Compound & Symmetry & Case & Method & Minimum Ta–N distance at maximum stress among atoms that are neighbors in the unstrained crystal [Å] & Largest separation of initially neighbouring tantalum and nitrogen atoms at the highest stress reached [Å] \\
\hline
hexagonal tantalum mononitride & P-6m2, No. 187 & WC-type structure, under a constant hydrostatic pressure of 8 GPa, in shear on (0001) along [1-100], other stresses relaxed, stress and strain counted from the hydrostatic state & r²SCAN & 2.1 & 2.53 \\